DFT results

| formula | space group | method | result |
|---|---|---|---|
| intermetallic Sr2LaGa4 | Immm, orthorhombic | r2SCAN meta-GGA | mean Bader charge (Sr) 1.30 e; mean Bader charge (La) 1.48 e; mean Bader charge (Ga) -1.02 e |
| La2CoC (lanthanum cobalt carbide) | Immm, orthorhombic | r2SCAN+rVV10 | mean Bader charge (La) 0.98 e; mean Bader charge (Co) -0.41 e; mean Bader charge (C) -1.55 e |
| Ba4LaRu3O12 (barium lanthanum ruthenium oxide) | Cm, monoclinic | r2SCAN meta-GGA | mean Bader charge (Ba) 1.62 e; mean Bader charge (La) 2.10 e; mean Bader charge (Ru) 1.84 e; mean Bader charge (O) -1.18 e |
| intermetallic Ca3Cu2Al3 | Pnma, orthorhombic | r2SCAN meta-GGA | mean Bader charge (Ca) 1.32 e; mean Bader charge (Cu) -1.80 e; mean Bader charge (Al) -0.12 e |